According to r2SCAN with spin–orbit coupling, p-type conduction in AgBiOS in P4/nmm (remark: The undoped crystal's own electrons and holes change the coefficient by 10 μV/K or more up to 10¹⁸ per cm³ at 600 K and up to 10¹⁹ at 900 K, and the second set's often at heavier doping and lower temperature too. Those values, of which some even have their sign reversed, hang on the gap, and on giving electrons and holes the same relaxation time. r2SCAN usually makes a gap too narrow. HSE06 gives these bands a gap of 1.12 eV) has a thermoelectric power at 600 K and a carrier density of 1e+18 cm⁻³ of 665 μV/K, a thermoelectric power at 600 K and a carrier density of 1e+19 cm⁻³ of 488 μV/K, a thermoelectric power at 600 K and a carrier density of 1e+20 cm⁻³ of 294 μV/K and a thermoelectric power at 600 K and a carrier density of 1e+21 cm⁻³ of 126 μV/K. At the r2SCAN with spin–orbit coupling level, p-type conduction in CaZn3O4 in Amm2 shows a thermoelectric power at 600 K and a carrier density of 1e+18 cm⁻³ of 784 μV/K, a thermoelectric power at 600 K and a carrier density of 1e+19 cm⁻³ of 586 μV/K, a thermoelectric power at 600 K and a carrier density of 1e+20 cm⁻³ of 389 μV/K and a thermoelectric power at 600 K and a carrier density of 1e+21 cm⁻³ of 202 μV/K. At the r2SCAN with spin–orbit coupling level, conduction-band electrons in ordered Mg0.5Zn0.5Te in R3m shows a thermoelectric power at 600 K and a carrier density of 1e+18 cm⁻³ of -345 μV/K, a thermoelectric power at 600 K and a carrier density of 1e+19 cm⁻³ of -164 μV/K and a thermoelectric power at 600 K and a carrier density of 1e+20 cm⁻³ of -59 μV/K. At the HSE06 with spin–orbit coupling level, conduction-band electrons in 6H-perovskite Ba3CaSb2O9 shows a thermoelectric power at 600 K and a carrier density of 1e+18 cm⁻³ of -476 μV/K, a thermoelectric power at 600 K and a carrier density of 1e+19 cm⁻³ of -281 μV/K and a thermoelectric power at 600 K and a carrier density of 1e+20 cm⁻³ of -113 μV/K.